Calculated properties

Task: estimate the DD-PBE0 on HSE06 geometries result for F on O's site next to Ti on Hf's site in HfZrO4 [Pc] (polar orthorhombic phase, Hf and Zr in alternate (001) planes, charge 0, spin 1/2, on the O site with 2 Hf and 1 Zr at a mean 2.11 Å, about C1 symmetry, nucleus: Hf with 7 O at 2.02 to 2.29 Å, 3.72 Å from the atom with the most spin).
Answer: spin-up minus spin-down electron count in the atom's Voronoi cell 0.002 electrons

Task: estimate the DD-PBE0 on HSE06 geometries result for a N-on-O substitution complexed with a Ca-on-Hf substitution (N_O–Ca_Hf) in monoclinic HfO₂ (charge 0, spin 1/2, on the O site with 3 Hf at a mean 2.08 Å, about C1 symmetry, nucleus: Hf with 6 O at 2.05 to 2.25 Å and 1 N at 2.40 Å, 2.4 Å from the atom with the most spin).
Answer: spin-up minus spin-down electron count in the atom's Voronoi cell 0.005 electrons

Q: What does DD-PBE0 on HSE06 geometries give for Zn on Si's site next to interstitial Co in diamond cubic Si [Fd-3m] (charge 0, spin 1/2, about Cs symmetry, nucleus: Si with 4 Si at 2.33 to 2.39 Å and 1 Co at 2.46 Å, 2.46 Å from the atom with the most spin) (remark: the ground state is unsure; may be spin-contaminated)?
A: The spin-up minus spin-down electron count in the atom's Voronoi cell is 0.002 electrons.

Task: estimate the PBEsol on HSE06 geometries result for a F-on-C substitution complexed with a C-on-Si antisite defect (F_C–C_Si) in 4H-CSi [P6₃mc] (4H polytype, charge +2, spin 1/2, on the hexagonal site of Si and the quasi-cubic site of C, about Cs symmetry, nucleus: Si with 4 C at 1.87 to 1.92 Å, 2.69 Å from the atom with the most spin, mean of 2 alike).
Answer: spin-up minus spin-down electron count in the atom's Voronoi cell 0.035 electrons

Task: estimate the r²SCAN on HSE06 geometries result for Ni on Zr's site in monoclinic ZrO2 [P21/c] (charge 0, spin 1, about C1 symmetry, nucleus: Zr with 7 O at 2.05 to 2.28 Å, 3.87 Å from the atom with the most spin) (remark: a lower, rearranged state exists).
Answer: spin-up minus spin-down electron count in the atom's Voronoi cell -0.012 electrons